DFT results

Calculations on a substitutionally disordered alloy of (CuxAg1−x)2O (x = 0.25) (space group Pn-3m, #224) with r²SCAN yield an average Cu–O nearest-neighbor distance of 1.81 Å and an average Ag–O nearest-neighbor distance of 2.08 Å. Calculations on a random alloy of MgTe0.25Se0.75 (space group P63mc) with r²SCAN+rVV10 yield an average Mg–Te nearest-neighbor distance of 2.76 Å and an average Mg–Se nearest-neighbor distance of 2.58 Å. With r²SCAN, we obtain for a substitutionally disordered alloy of VxZr1−xN (x = 0.25) (space group Fm-3m, #225) an average V–N nearest-neighbor distance of 2.23 Å and an average Zr–N nearest-neighbor distance of 2.27 Å. With r²SCAN+rVV10, we obtain for a substitutionally disordered alloy of As2S2.25Se0.75 (space group P21/c, #14) an average As–S nearest-neighbor distance of 2.28 Å and an average As–Se nearest-neighbor distance of 2.42 Å. With r²SCAN+rVV10, we obtain for a substitutionally disordered alloy of GeTe1−xSex (x = 0.133) (space group R3m, #160) an average Ge–Te nearest-neighbor distance of 2.81 Å and an average Ge–Se nearest-neighbor distance of 2.63 Å. With r²SCAN, we obtain for a substitutionally disordered alloy of MgxCa1−xS (x = 0.754) (space group Fm-3m, #225) an average Mg–S nearest-neighbor distance of 2.64 Å and an average Ca–S nearest-neighbor distance of 2.75 Å. Calculations on a substitutionally disordered alloy of Mg(VxAl1−x)2O4 (x = 0.75) (space group I41/a, #88) with r²SCAN+U yield an average V–O nearest-neighbor distance of 2.03 Å and an average Al–O nearest-neighbor distance of 1.92 Å. With r²SCAN, we obtain for a random alloy of MgTa0.714Bi1.286O6 (space group P42/mnm) an average Ta–O nearest-neighbor distance of 2.00 Å and an average Bi–O nearest-neighbor distance of 2.10 Å. Calculations on a substitutionally disordered alloy of Ir1−xPdx (x = 0.746) (space group Fm-3m, #225) with r²SCAN yield a mean separation between nearest-neighbor iridium atoms of 2.68 Å, an average Ir–Pd nearest-neighbor distance of 2.75 Å and a mean separation between nearest-neighbor palladium atoms of 2.76 Å. Calculations on a substitutionally disordered alloy of Co2Mn0.25V0.75Al (space group Fm-3m, #225) with r²SCAN yield an average Co–Mn nearest-neighbor distance of 2.51 Å and an average Co–V nearest-neighbor distance of 2.46 Å. With r²SCAN+U, we obtain for a substitutionally disordered alloy of BaCrxCo1−xP2O7 (x = 0.5) (space group P-1, #2) an average Cr–O nearest-neighbor distance of 2.11 Å and an average Co–O nearest-neighbor distance of 2.07 Å. With r²SCAN+rVV10, we obtain for a substitutionally disordered alloy of Cu2Ge0.267Sn0.733Te3 (space group Imm2, #44) an average Ge–Te nearest-neighbor distance of 2.67 Å and an average Sn–Te nearest-neighbor distance of 2.81 Å. Calculations on a substitutionally disordered alloy of Cu2Zn0.5Co0.5GeS4 (space group I-42m, #121) with r²SCAN yield an average Zn–S nearest-neighbor distance of 2.35 Å and an average Co–S nearest-neighbor distance of 2.29 Å. Calculations on a substitutionally disordered alloy of VxTi1−xTe2 (x = 0.476) (space group P-3m1, #164) with r²SCAN+rVV10 yield an average V–Te nearest-neighbor distance of 2.74 Å and an average Ti–Te nearest-neighbor distance of 2.75 Å. Calculations on a substitutionally disordered alloy of GdVxCr1−xO3 (x = 0.75) (space group Pnma, #62) with r²SCAN+U yield an average V–O nearest-neighbor distance of 2.02 Å and an average Cr–O nearest-neighbor distance of 2.00 Å. Calculations on a substitutionally disordered alloy of AgGa(S1−xSex)2 (x = 0.375) (space group I-42d, #122) with r²SCAN yield an average Ag–S nearest-neighbor distance of 2.56 Å, an average Ag–Se nearest-neighbor distance of 2.66 Å, an average Ga–S nearest-neighbor distance of 2.30 Å and an average Ga–Se nearest-neighbor distance of 2.40 Å. With r²SCAN, we obtain for a substitutionally disordered alloy of Cu2CdSnSe0.417S3.583 (space group I-42m, #121) an average Cu–Se nearest-neighbor distance of 2.45 Å, an average Cu–S nearest-neighbor distance of 2.31 Å, an average Cd–Se nearest-neighbor distance of 2.63 Å, an average Cd–S nearest-neighbor distance of 2.55 Å, an average Sn–Se nearest-neighbor distance of 2.54 Å and an average Sn–S nearest-neighbor distance of 2.44 Å. With r²SCAN+rVV10, we obtain for a substitutionally disordered alloy of Ca4BiSbO (space group I4/mmm, #139) an average Ca–Bi nearest-neighbor distance of 3.31 Å and an average Ca–Sb nearest-neighbor distance of 3.28 Å. With r²SCAN+rVV10, we obtain for a substitutionally disordered alloy of (SbxIn1−x)2S3 (x = 0.9375) (space group Pnma, #62) an average Sb–S nearest-neighbor distance of 2.66 Å and an average In–S nearest-neighbor distance of 2.59 Å. Calculations on a substitutionally disordered alloy of FexTi1−xPt3 (x = 0.75) (space group Pm-3m, #221) with r²SCAN yield an average Fe–Pt nearest-neighbor distance of 2.75 Å and an average Ti–Pt nearest-neighbor distance of 2.75 Å. Calculations on a random alloy of Co1.5Ni0.5MnGa (space group Fm-3m) with r²SCAN yield an average Co–Mn nearest-neighbor distance of 2.46 Å, an average Co–Ga nearest-neighbor distance of 2.47 Å, an average Ni–Mn nearest-neighbor distance of 2.49 Å and an average Ni–Ga nearest-neighbor distance of 2.48 Å. With r²SCAN+U, we obtain for a substitutionally disordered alloy of LaTixPd1−xO3 (x = 0.5) (space group Pnma, #62) an average Ti–O nearest-neighbor distance of 2.00 Å and an average Pd–O nearest-neighbor distance of 2.25 Å. With r²SCAN+rVV10, we obtain for a substitutionally disordered alloy of InP1−xAsx (x = 0.511) (space group F-43m, #216) an average In–P nearest-neighbor distance of 2.56 Å and an average In–As nearest-neighbor distance of 2.62 Å. Calculations on a substitutionally disordered alloy of CdSnAsP (space group I-42d, #122) with r²SCAN+rVV10 yield an average Cd–As nearest-neighbor distance of 2.64 Å, an average Cd–P nearest-neighbor distance of 2.57 Å, an average Sn–As nearest-neighbor distance of 2.60 Å and an average Sn–P nearest-neighbor distance of 2.53 Å. With r²SCAN, we obtain for a substitutionally disordered alloy of RhIn1−xMnx (x = 0.5) (space group Pm-3m, #221) an average Rh–In nearest-neighbor distance of 2.73 Å and an average Rh–Mn nearest-neighbor distance of 2.69 Å. Calculations on a substitutionally disordered alloy of BaxCa1−xO (x = 0.108) (space group Fm-3m, #225) with r²SCAN yield an average Ba–O nearest-neighbor distance of 2.60 Å and an average Ca–O nearest-neighbor distance of 2.43 Å. With r²SCAN, we obtain for a substitutionally disordered alloy of Cu2Cd0.25Mg0.75SiSe4 (space group Pmn21, #31) an average Cd–Se nearest-neighbor distance of 2.66 Å and an average Mg–Se nearest-neighbor distance of 2.59 Å. With r²SCAN, we obtain for a random alloy of CrNbGaC (space group P63/mmc) an average Cr–C nearest-neighbor distance of 2.04 Å and an average Nb–C nearest-neighbor distance of 2.16 Å. With r²SCAN, we obtain for a substitutionally disordered alloy of Y6W0.25Te0.75O12 (space group R-3, #148) an average W–O nearest-neighbor distance of 1.94 Å and an average Te–O nearest-neighbor distance of 1.95 Å. With r²SCAN, we obtain for a substitutionally disordered alloy of In2O2.812Se0.188 (space group Ia-3, #206) an average In–O nearest-neighbor distance of 2.22 Å and an average In–Se nearest-neighbor distance of 2.50 Å. Calculations on a substitutionally disordered alloy of (AgxCu1−x)2CdSiS4 (x = 0.875) (space group Pmn21, #31) with r²SCAN yield an average Ag–S nearest-neighbor distance of 2.55 Å and an average Cu–S nearest-neighbor distance of 2.35 Å. With r²SCAN+U, we obtain for a substitutionally disordered alloy of CaCoxMg1−xSi2O6 (x = 0.5) (space group C2/c, #15) an average Co–O nearest-neighbor distance of 2.10 Å and an average Mg–O nearest-neighbor distance of 2.08 Å.